the aqueous cleavage of the Ge-O bond of Ge(OH)3-OGe(OH)3 (a cluster model of GeO2) by HBr (3 further explicit waters, etchant at 1 mol/L, its parts already together, associative path) was studied in r²SCAN-D4/SMD//B3LYP-D4 (remark: this method missed its lab check), where its Gibbs energy of the reactant complex relative to the separated reactants (25 °C) equals -4.5 kJ/mol, its Gibbs energy of the first transition state relative to the separated reactants (Ge-Br forms, 25 °C) equals 28.8 kJ/mol, its Gibbs energy of the first intermediate relative to the separated reactants (adduct, 25 °C) equals 16.7 kJ/mol, its Gibbs energy of the second intermediate relative to the separated reactants (adduct, 25 °C) equals 17.7 kJ/mol, its Gibbs energy of the third transition state relative to the separated reactants (Ge-O breaks, 25 °C) equals 35.5 kJ/mol and its Gibbs energy of the product complex relative to the separated reactants (25 °C) equals 17.0 kJ/mol.

Within HSE06 on r²SCAN geometries, an In atom (neighbours O at 2.08, 2.15, 2.18, 2.20, 2.26 and 2.31 Å; nearest metal Zn at 3.03 Å; 4.94 Å from the defect) at an O vacancy (charge +1; the missing O was bonded to 4 In; nearest metals In at 2.0 Å, In at 2.3 Å, In at 2.4 Å, In at 2.8 Å and Zn at 3.7 Å) in amorphous In-Zn oxide (In:Zn = 2:1) (remark: not checked against measurements; a learned potential made the glass; the structure isn't a minimum in HSE06; it may ionize in a larger cell; this method's Ga and In couplings were 30 to 70% too small in two measured radicals; the isotropic part lacks core polarization; this form is never the stable one in HSE06) is found to have an isotropic ¹¹⁵In hyperfine coupling of 64.1 MHz, a principal ¹¹⁵In hyperfine value (smallest in size) of 63.4 MHz, a principal ¹¹⁵In hyperfine value (middle in size) of 63.5 MHz and a principal ¹¹⁵In hyperfine value (largest in size) of 65.6 MHz.

Within LAK on r²SCAN geometries, an O atom (bonded to 3 Zn; to 4 Zn without the defect; 3.32 Å from the defect) at an O vacancy (charge 0; the missing O was bonded to 2 In and 2 Zn; nearest metals In at 1.7 Å, Zn at 2.3 Å, In at 2.5 Å, Zn at 2.6 Å and Zn at 3.1 Å) in amorphous indium zinc oxide with an atomic In:Zn ratio of 1:3 (remark: such values missed their lab check; a learned potential made the glass; it may ionize in a larger cell; includes a lasting rearrangement of the glass) is found to have a quadrupole coupling C_Q of ¹⁷O of 3.92 MHz.

Within r²SCAN, an O atom (bonded to 1 In and 2 Ga; 2.73 Å from the defect) at an O vacancy (charge +2; the missing O was bonded to 3 In; nearest metals In at 2.2 Å, In at 2.3 Å, In at 2.4 Å, Zn at 2.8 Å and Ga at 3.4 Å) in melt-quenched amorphous InGaZnO$_{4}$ (quench rate 3 K/ps) (remark: such values missed their lab check; a learned potential made the glass; includes a lasting rearrangement of the glass) is found to have a quadrupole coupling C_Q of ¹⁷O of 6.23 MHz and a field-gradient asymmetry η of 0.43.

Within HSE06, S on O's site in monoclinic HfO2 (P21/c) (charge +3, spin 1/2, on the O site with 3 Hf at a mean 2.08 Å, about C1 symmetry, nucleus: Hf with 7 O at 2.02 to 2.24 Å and 1 S at 3.23 Å, 3.23 Å from the atom with the most spin) (remark: this charge is never the stable one; the isotropic part lacks core polarization) is found to have an isotropic ¹⁷⁷Hf hyperfine coupling a of 7.56 MHz and an axial ¹⁷⁷Hf hyperfine coupling b (A∥ = a + 2b) of 1.03 MHz.

Within ωB97X-D3(BJ), the gas-phase reaction MoOF4 + SiH(OSiH3)3 → MoH(OSi(OSiH3)3)F4 (second reactant: a molecular model of a hydride; surface modeled: silica) is found to have a Si-H distance (broken bond, in the product) of 3.25 Å, a Si-H Mayer bond order (broken bond, in the product) of 0.00, a Mo-H distance (new bond in the product) of 1.65 Å, a Mo-H Mayer bond order (new bond in the product) of 0.93, a Si-O distance (new bond in the product) of 1.67 Å and a Si-O Mayer bond order (new bond in the product) of 0.96.

Pd solute in copper dialuminide (I4/mcm, tetragonal) (chemical-potential range limited by precipitation of the pure elements or by vacancies forming spontaneously, without other compounds as competing phases) was studied in r²SCAN (remark: this method missed its lab check), where its equilibrium activation energy of diffusion by Al vacancies, from its most stable site (Cu-rich) equals 2.02 eV and its equilibrium activation energy of diffusion by Al vacancies, from its most stable site (Al-rich) equals 2.98 eV.

An ordered monolayer of the alkene C14H28 (Si-H* + R-CH=CH2 → Si-CH2CH2R*, R = dodecyl) on Si(111), with one H on each top Si atom was studied in BEEF-vdW on rev-vdW-DF2 geometries (remark: not checked against measurements; a small difference, which magnifies errors), where its reaction energy per added molecule (on going from 3.13 to 3.91 per nm², negative if favourable) equals -1.0 eV and its reaction energy per added molecule (on going from 3.91 to 5.21 per nm², negative if favourable) equals 2.7 eV.